gaseous TaI2, name: tantalum diiodide / ωB97M-V//ωB97X-D3(BJ) (remark: a ground state's spin is unsure) / change in the cation's energy on relaxing from the neutral's geometry: -0.27 eV / change in the anion's energy on relaxing from the neutral's geometry: -0.07 eV
gaseous TeCl(NHMe), name: chloro(methylamido)tellurium / ωB97M-V//ωB97X-D3(BJ) / change in the cation's energy on relaxing from the neutral's geometry: -0.31 eV / change in the anion's energy on relaxing from the neutral's geometry: -1.23 eV
gaseous CF3CF=CHF, name: (Z)-1,2,3,3,3-pentafluoropropene / ωB97M-V//ωB97X-D3(BJ) / change in the cation's energy on relaxing from the neutral's geometry: -0.52 eV
gaseous YCl2(NCO), name: dichloro(isocyanato)yttrium / ωB97M-V//ωB97X-D3(BJ) / change in the cation's energy on relaxing from the neutral's geometry: -0.57 eV / change in the anion's energy on relaxing from the neutral's geometry: -0.14 eV
gaseous SiCl3, name: silicon trichloride / ωB97M-V//ωB97X-D3(BJ) / change in the cation's energy on relaxing from the neutral's geometry: -1.29 eV / change in the anion's energy on relaxing from the neutral's geometry: -1.04 eV
gaseous InMeI, name: iodo(methyl)indium / ωB97M-V//ωB97X-D3(BJ) / change in the cation's energy on relaxing from the neutral's geometry: -0.99 eV / change in the anion's energy on relaxing from the neutral's geometry: -0.53 eV
gaseous ZnMe(hfac), name: (hexafluoroacetylacetonato)(methyl)zinc / ωB97M-V//ωB97X-D3(BJ) / change in the cation's energy on relaxing from the neutral's geometry: -0.47 eV / change in the anion's energy on relaxing from the neutral's geometry: -0.44 eV
gaseous Si(SiH3)F3, name: trifluoro(silyl)silane / ωB97M-V//ωB97X-D3(BJ) / change in the cation's energy on relaxing from the neutral's geometry: -1.16 eV
gaseous Ta(NtBu)H, name: (tert-butylimido)hydridotantalum / ωB97M-V//ωB97X-D3(BJ) (remark: a ground state's spin is unsure; spin-contaminated; lacks the spin-orbit correction) / change in the cation's energy on relaxing from the neutral's geometry: -0.13 eV / change in the anion's energy on relaxing from the neutral's geometry: -0.08 eV
gaseous CaBr, name: calcium monobromide / ωB97M-V//ωB97X-D3(BJ) / change in the cation's energy on relaxing from the neutral's geometry: -0.04 eV / change in the anion's energy on relaxing from the neutral's geometry: -0.08 eV
gaseous SiH3(OAc), name: (acetato)silane / ωB97M-V//ωB97X-D3(BJ) / change in the cation's energy on relaxing from the neutral's geometry (the cation is in loosely held pieces): -0.65 eV
gaseous SiHCl, name: chlorosilylene / ωB97M-V//ωB97X-D3(BJ) / change in the cation's energy on relaxing from the neutral's geometry: -0.32 eV / change in the anion's energy on relaxing from the neutral's geometry: -0.16 eV